Calculated properties

interstitial C near the interface of SiO2 on 4H-SiC(1-100), 0.6 Å into the amorphous SiO2 from interface 2, bonded to 1 C + 1 O at charge +2, bonded to 1 C + 2 Si at charge -2
functional: HISS
remark: one site in one model; the same calculation in HSE06 missed its lab check
effective correlation energy U_eff at charge state +1: 1.41 eV
effective correlation energy U_eff at charge state 0: 1.36 eV